DFT results

## a-SiO2 (4.1 OH/nm²), band of the rock of CH3 bonded to N (the lower in wavenumber of 2 such; one mode per cell) at the reacting site after the step (O)2Hf(NEtMe)2* + H2O → (O)2Hf(NEtMe)(OH)* + HNEtMe (earlier: Hf(NEtMe)4 binds at O-H and loses NEtMe as HNEtMe, then the grafted group loses NEtMe as HNEtMe to another O-H), cell area 1.5 nm²
r2SCAN+rVV10 results
remark: such values missed their lab check in r2SCAN+rVV10; one small patch, and a learned potential made the glass; the product may have lower forms
harmonic frequency: 1131 cm⁻¹